Simulation summary

| Crystal | Case | Theory | Remark | Result |
|---|---|---|---|---|
| tetragonal SrTiO3(001) with TiO2 termination, initially bare, after uptake of 9.9 HF/nm² | 1.21 nm² supercell | rev-vdW-DF2//r2SCAN+rVV10 | a rebuilt layer, which a real surface needn't reach | change in vacuum level on surface modification, aligned to the potential in the slab interior 0.77 eV |
| Ge(110), with one H on each top Ge atom | etch step (*Ge)(*GeH)2Ge(OH) + H2O(g) + NH3(g) → (*Ge)(*GeH)Ge(OH)2 + *GeH2 + NH3(g) (H2O breaking the Ge-Ge chain bond, with NH3 as the proton's relay), 1.36 nm² cell | transition-state theory on rev-vdW-DF2//r2SCAN+rVV10 | r2SCAN+rVV10 missed its lab check on barriers | decadic logarithm of the barrier-crossing rate constant in s⁻¹ from the adsorbed state at 25 °C -18.9; decadic logarithm of the barrier-crossing rate constant in s⁻¹ from the adsorbed state at 250 °C -5.8; decadic logarithm of the barrier-crossing rate constant in s⁻¹ from the adsorbed state at 600 °C 1.1 |
| sinoite (Si2N2O) | O antisite on the N site neighboring an Al-for-Si substitution, charge -1, spin 1/2, about C1 symmetry, nucleus: O with 2 Si at 1.62 to 1.63 Å, 3.54 Å from the atom with the most spin | PBEsol on HSE06 geometries | this charge is never the stable one | isotropic hyperfine interaction with the oxygen-17 nucleus -7.42 MHz; axial component of the ¹⁷O hyperfine tensor, (A∥ − A_iso)/2 -1.25 MHz; oxygen-17 quadrupole coupling constant (QCC) -5.13 MHz; local spin population from Voronoi analysis 0.038 electrons |
| ZrO2(-111) (monoclinic, hydroxylated, bridging OH at 4.5 nm⁻²) | F atom (bonded to Xe) of intact adsorbed XeF2, 0.75 nm⁻² coverage | PBEsol ΔSCF on r2SCAN+rVV10 geometries | not checked against measurements; at best metastable, as a reacted form is lower; less sure, as electrons probably drifted into a level that the hole pulls down | F 1s core-level shift (CLS) from the line of F bound to Xe in gas-phase XeF2 -1.63 eV |